When SnInAu5Co in No. 6 is calculated with r2SCAN, the net magnetic moment is 0.24 μB/atom.
When ZnCoSrP(101) in No. 129 (10.6 Å thick film) is calculated with r2SCAN, the net magnetic moment is 0.00 μB/atom.
We ran LDA on a (0001) slab of iron (about 8 Å thick, with nickel in place of the outermost iron) and found that its net magnetic moment is 1.40 μB/atom.
We ran rev-vdW-DF2 on IrMn3 in No. 221 (remark: doubtful) and found that its net magnetic moment is 0.19 μB/atom.
We ran r2SCAN on Co5Ir(010) in No. 8 (6.4 Å thick film) and found that its net magnetic moment is 1.71 μB/atom.
When RhRaF6(11-20) in No. 166 (7.6 Å thick film) is calculated with PBEsol, the net magnetic moment is 0.12 μB/atom.
When TlMoOI4 in No. 5 is calculated with PBEsol+SOC (remark: not the ground state), the net magnetic moment is 0.13 μB/atom.
We ran HSE06 on IrMnHf2(110) in No. 123 (4.5 Å thick film) and found that its net magnetic moment is 0.75 μB/atom.
When PdMnTe4 in No. 12 is calculated with HLE17, the net magnetic moment is 0.54 μB/atom.
We ran HSE06 on the (110) surface of MnPd3Ga2 in P4/mmm (6.6 Å film) and found that its net magnetic moment is 0.80 μB/atom.
When TlErSe2(11-20) in No. 166 (4.1 Å thick film) is calculated with r2SCAN, the net magnetic moment is 0.75 μB/atom.
When ReSrF6(110) in No. 225 (9.2 Å thick film) is calculated with HISS, the net magnetic moment is 0.38 μB/atom.